| Compound | System | Theory | Remark | Result |
|---|---|---|---|---|
| thermal-mode ALD of Mo5Si3, step 1 Mo(CO)6, step 2 SiHCl3, step 3 H2, on the Si-terminated Mo5Si3(110) growth surface | doses: 10 Pa for 2 s then 100 Pa for 10 s then 100 Pa for 10 s, with 5 s purges | a mean-field microkinetic model on rev-vdW-DF2 (worse than guessing on published processes) | this model missed its lab check; growth from the precursor alone may be false; the model has no sink for the precursor's carbon, so any that stays limits growth; some by-products' volatility is assumed; no growth of Mo5Si3; that may be false, as this functional puts deposition too far uphill | net areal density of Mo atoms added per cycle at 300 °C 0.048 atoms/nm²; net areal density of Si atoms added per cycle at 300 °C 0.033 atoms/nm²; net areal density of Mo atoms added per cycle at 400 °C 0.11 atoms/nm²; net areal density of Si atoms added per cycle at 400 °C 0.057 atoms/nm² |
| thermal atomic layer deposition of Mo on Mo(111) from Mo(C6H6)2 and O2, with Mo(C6H6)2 dosed first | doses: 10 Pa for 2 s then 100 Pa for 10 s, with 5 s purges | a mean-field microkinetic model on optB88-vdW//rev-vdW-DF2 (worse than guessing on published processes) | this model missed its lab check; the growth of metal is probably false, as such processes give oxides; the model has no sink for the precursor's carbon, so any that stays limits growth; saturation is unsure, as dense layers rebuild the surface; no growth of Mo, with solid MoO2 favoured; that may be false, as this functional puts deposition too far uphill; the lack of growth may be false, as a ligand can't leave in the model | net areal density of Mo atoms added per cycle at 100 °C 0.00 atoms/nm²; net areal density of Mo atoms added per cycle at 200 °C 0.00 atoms/nm² |
| thermal ALD of Mo2N on Mo/N-terminated β-Mo2N(001) from MoI4, then NH3 | doses: 10 Pa for 2 s then 100 Pa for 10 s, with 5 s purges | a mean-field microkinetic model on rev-vdW-DF2 (worse than guessing on published processes) | this model missed its lab check; the model lacks some of a nitride's states, so a lack of growth may be false; growth from the precursor alone may be false; saturation is unsure, as dense layers rebuild the surface; by-products leave only because the model's crowding weakens their binding; self-limited growth, off the film's composition | net areal density of Mo atoms added per cycle at 300 °C 2.4 atoms/nm²; net areal density of N atoms added per cycle at 300 °C 2.4 atoms/nm² |